Simulation summary

Formula & Symmetry & Case & Theory & Remark & Result \\
\hline
amorphous Ga-Zn oxide (Ga:Zn = 1:2) & - & O atom (neighbours Zn at 1.89 Å (which has 4 O), Zn at 1.93 Å (4 O), Zn at 1.98 Å (4 O), Zn at 2.07 Å (4 O); 3.54 Å from the defect) at an O vacancy holding two H (charge 0; as two H on metals; the missing O was bonded to 1 Ga and 3 Zn; nearest metals Ga at 1.8 Å, Zn at 2.1 Å, Zn at 2.2 Å, Zn at 3.1 Å and Zn at 3.2 Å) & LAK ΔSCF on r2SCAN geometries & not checked against measurements; a learned potential made the glass; includes a lasting rearrangement of the glass & O 1s binding energy relative to the average for oxygen in the defect-free film -0.01 eV \\
monoclinic HfO₂ & - & (Sc_Hf + V_O) complex, q = +1, 3-fold coordinated O site, host O–Hf bond lengths 2.04–2.14 Å & r2SCAN & such values missed their lab check & O 1s initial-state CLS (binding-energy scale, perfect-crystal reference) of one atom at a distance of 2.0 Å from the defect centre 0.29 eV; O 1s initial-state CLS (binding-energy scale, perfect-crystal reference) of one atom at a distance of 2.1 Å from the defect centre -0.01 eV; O 1s initial-state CLS (binding-energy scale, perfect-crystal reference) of one atom at a distance of 2.3 Å from the defect centre 0.01 eV; O 1s initial-state CLS (binding-energy scale, perfect-crystal reference) of one atom at a distance of 2.4 Å from the defect centre 0.02 eV; O 1s initial-state CLS (binding-energy scale, perfect-crystal reference) of one atom at a distance of 2.9 Å from the defect centre 0.47 eV; O 1s initial-state CLS (binding-energy scale, perfect-crystal reference) of one atom at a distance of 3.0 Å from the defect centre 0.12 eV \\
decomposition of surface-bound CH₃CH₂I to surface-bound CH₃CHI and H on Ru(0001) with 2.9 coadsorbed PF₃ per nm² & - & in-plane cell area 1.02 nm² & rev-vdW-DF2 & not checked against measurements; an adsorbed state may be short-lived & reaction energy with each species adsorbed separately 1.55 eV \\
Si & - & (B_Si + Te_Si) complex, charge 0, spin 1/2, about Cs symmetry, nucleus: Si with 4 Si at 2.35 to 2.36 Å, 5.78 Å from the atom with the most spin, mean of 4 alike & HSE06 & the cell is far too small for this state; sensitive to the k-mesh & spin density integrated over the atom's Voronoi cell 0.005 electrons; integrated s spin density inside the atomic PAW sphere 0.002 electrons; p-projected spin magnetization within the atom's PAW sphere 0.001 electrons \\
In-Ga-Zn oxide (amorphous, 2:1:3 metal atomic ratio) & - & Zn atom (bonded to 3 O and 1 H; to 4 O without the defect; 1.72 Å from the defect) at an O vacancy holding one H (charge +1; as H on metal; the missing O was bonded to 1 Ga and 3 Zn; nearest metals Zn at 1.8 Å, Zn at 2.0 Å, Zn at 2.3 Å, Ga at 2.9 Å and Zn at 3.4 Å) & HSE06 on r2SCAN geometries & such values missed their lab check; a learned potential made the glass & nuclear quadrupole coupling constant C_Q of ⁶⁷Zn -9.4 MHz \\
uncovered Cu(111) surface & - & reaction C5H5* → C5H4* + H* (ligand's decomposition on a metal; following CpH → C5H5* + H), A = 0.88 nm² per surface cell & r2SCAN+rVV10 & - & Ea 1.88 eV; Ea,rev 0.80 eV \\
amorphous In-Ga-Zn oxide (In:Ga:Zn = 3:2:1) & - & O atom (bonded to 1 In, 1 Ga and 1 Zn; 3.46 Å from the defect) at interstitial H (charge -1; as H on metal; nearest metals Ga at 1.5 Å, In at 2.3 Å, Ga at 3.4 Å, Ga at 3.7 Å and Zn at 3.8 Å) & r2SCAN & such values missed their lab check; a learned potential made the glass; usually not the lowest form at this charge; includes a lasting rearrangement of the glass & ¹⁷O quadrupolar coupling constant C_Q 6.13 MHz; electric-field-gradient (EFG) asymmetry η 0.26 \\
amorphous Ga-Zn mixed oxide with a molar Ga-to-Zn ratio of 1:5 & - & Zn atom (with a share of the trapped electrons; neighbours O at 2.00, 2.05 and 2.12 Å; nearest metal Zn at 2.61 Å; 1.41 Å from the defect) at an O vacancy (charge 0; the missing O was bonded to 1 Ga and 3 Zn; nearest metals Zn at 1.4 Å, Zn at 1.8 Å, Zn at 1.9 Å, Ga at 3.0 Å and Zn at 3.4 Å) & HSE06 on r2SCAN geometries & such values missed their lab check; a learned potential made the glass; includes a lasting rearrangement of the glass & nuclear quadrupole coupling constant C_Q of ⁶⁷Zn -14.8 MHz; electric-field-gradient (EFG) asymmetry η 0.38 \\
amorphous In-Ga mixed oxide with a molar In-to-Ga ratio of 1:5 & - & Ga atom (neighbours O at 1.84, 1.87 and 1.87 Å; H at 1.54 Å; nearest metal Ga at 3.13 Å; 1.54 Å from the defect) at an O vacancy holding two H (charge 0; as two H on metals; the missing O was bonded to 1 In and 2 Ga; nearest metals Ga at 2.0 Å, In at 2.0 Å, Ga at 2.4 Å, Ga at 3.0 Å and Ga at 3.2 Å) & HSE06 on r2SCAN geometries & such values missed their lab check; a learned potential made the glass & ⁷¹Ga C_Q -24.9 MHz; electric-field-gradient (EFG) asymmetry η 0.48 \\
amorphous In-Ga oxide (In:Ga = 3:1) & - & O atom (neighbours In at 2.03 Å (which has 4 O), In at 2.10 Å (6 O), In at 2.20 Å (5 O); 2.63 Å from the defect) at an O vacancy holding two H (charge 0; as two H on metals; the missing O was bonded to 3 In and 1 Ga; nearest metals Ga at 2.1 Å, In at 2.2 Å, In at 2.2 Å, In at 2.3 Å and In at 3.6 Å) & r2SCAN ΔSCF & not checked against measurements; a learned potential made the glass & O 1s binding energy relative to the average for oxygen in the defect-free film -0.58 eV \\
Ge & - & (As_Ge + Oᵢ) complex, at the measured lattice, charge +1, C1 symmetry, local vibrational mode: the 2nd highest of 2 & PBEsol & - & vibrational wavenumber in the harmonic approximation using a cell with 64 sites and a single k point 428 cm⁻¹ \\
GaP & - & (N_P + V_Ga) complex, charge -1, spin 1, about C3v symmetry, nucleus: Ga with 4 P at 2.36 to 2.39 Å, 2.36 Å from the atom with the most spin, mean of 6 alike & PBEsol on HSE06 geometries & the isotropic part lacks core polarization & A_iso(⁶⁹Ga) -0.06 MHz; axial hyperfine coupling constant b of ⁶⁹Ga (with A∥ = a + 2b) 3.08 MHz \\
transition structure for forming Ir(CO)₃ and SiH₃Cl from IrCl(CO)₃ and SiH₃ by gas-phase abstraction & - & via the spin-doublet route & ωB97X-D3(BJ) & - & abs(ν_imag) 150 cm⁻¹; length of the additional Ir-Si bond between the two reactants 2.64 Å; Ir-Si Mayer bond order (extra bond between the reactants) 0.47; total Hirshfeld charge of the reactant 1 fragment -0.03 e; net spin population (α − β) on the first reactant moiety 0.90 \\
antipolar orthorhombic (Pbca) HfO2 with Y on 6.25% of the cation sites and compensating vacancies on 1.56% of the O sites & - & clamped to the polar phase's (111) plane at -1% biaxial strain, in its own lowest orientation, one quasi-random Hf30Y2O63 cell & r2SCAN+rVV10 & - & average Bader charge of Y 2.25 e; average Bader charge of Hf 2.72 e; average Bader charge of O -1.37 e \\
bare (110) face of AlAs & - & reaction GeH4(g) → GeH3* + H* (dissociative adsorption; GeH3 goes to the Al atom and H to the As atom) at two bonded surface atoms (bare Al and bare As), in-plane supercell area of 1.36 nm² & RPBE//r2SCAN+rVV10 & not checked against measurements & reactant adsorption energy (negative if bound) 0.02 eV; final-state energy referenced to the separated reactants 0.49 eV; energy of reaction from the separated reactants to the product, minimized over the sites tried -0.16 eV \\
Ti₂N & P4₂/mnm & point defect Bi_Ti, chemical potentials bounded by the elemental phases or spontaneous vacancy formation, competing compounds not considered & PBEsol on r2SCAN geometries & not checked against measurements & solution energy of Bi under Ti-rich conditions, relative to bulk Bi 5.36 eV; solution energy of Bi under N-rich conditions, relative to bulk Bi 3.15 eV \\
gas-phase ion-pair formation e⁻ + LaCl2(OEt) → LaCl(OEt)⁺ + Cl⁻ + e⁻ & - & - & CCSD(T)//ωB97X-D3(BJ) & not checked against measurements & 0 K thermochemical limit for the reaction 7.00 eV \\
aqueous-phase oxidation of the germanium–silicon bond in Ge(SiH₃)₂(OH)-SiH₃ (a model cluster for SiGe) using H₂O₂ as the oxidant along with HCl & - & 3 extra explicit H2O, preassociated etchant at 1 mol/L, multistep oxidation & LC-ωPBE-D3(BJ)/SMD//B3LYP-D4 & this method missed its lab check; the change with temperature is unreliable; ωB97M-V's barriers for Ge and SiGe are far above those from measured etch rates & per-bond log10 TST rate (rate in s⁻¹) for 1 M preassociated etchant at T = 80 °C -5.9 \\
In-Ga-Zn oxide (amorphous, 1:3:6 metal atomic ratio) & - & O atom (bonded to 1 In, 1 Ga and 1 Zn at 1.84 to 2.10 Å), pristine, quenched model 7 & r2SCAN & such values missed their lab check; a learned potential made the glass & ¹⁷O quadrupolar coupling constant C_Q 4.75 MHz; electric-field-gradient (EFG) asymmetry η 0.16 \\
clausthalite (PbSe) & - & point defect La_Pb & r2SCAN+rVV10 & - & Bader charge of the La atom in charge state +1 1.83 e \\
monoclinic ZrO₂ & P2₁/c & point defect Te_O, charge +2, on the O site with 3 Zr at 2.05 to 2.16 Å, atom: Zr with 6 O at 2.03 to 2.29 Å and 1 Te at 2.63 Å, 2.5 Å from the defect & HSE06 ΔSCF on r2SCAN geometries & such values missed their lab check, which had only other elements; less sure, as charge may have moved towards the hole & Zr 3d core-level shift relative to the perfect crystal -0.26 eV \\
α-cristobalite SiO2(101) with 4.9 NH2 per nm² & - & etch step (*O)SiF3 + HCl(g) → *OH + SiClF3(g) (HCl breaking the last Si-O back bond; once the site has reacted with 2 HF), 1.63 nm² cell & rev-vdW-DF2//r2SCAN+rVV10 & r2SCAN+rVV10 missed its lab check on barriers; a higher saddle may lie on the way; a proton is already shared or passed in the adsorbed state; the surface is metastable, as it has a lower form & forward barrier from the adsorbed state 1.73 eV \\
cubic Y2O3 & Ia-3 & Ca on Y's site next to N on O's site, charge +2, spin 1, on the Y site with 6 O at a mean 2.28 Å, about C1 symmetry, nucleus: Y with 5 O at 2.13 to 2.28 Å and 1 N at 2.67 Å, 2.67 Å from the atom with the most spin & r2SCAN on HSE06 geometries & the isotropic part lacks core polarization & ⁸⁹Y Fermi contact coupling a_iso -2.98 MHz; anisotropic ⁸⁹Y hyperfine parameter b (A∥ = a + 2b) -1.23 MHz \\
La in place of Zr paired with a vacancy of O at the 180° domain wall on (010) in polar orthorhombic (Pca21) ZrO2 & - & with the tetragonal pattern kept and the polar layers in register, charge +1, defect at (0, 0, 0) and (0.25, -0.25, -0.25) of the non-polar parent's cell, 3-fold O site, one defect per 54 Å² of wall, wall moving with oxygen staying in its cation tetrahedron & r2SCAN+rVV10 & not checked against measurements & domain-wall motion barrier without the defect, for the same wall area 0.096 eV \\